Simulation summary

- CaIr<sub>2</sub>Ge<sub>2</sub> [I4/mmm]: DFT (r2SCAN) formation energy -0.74 eV per atom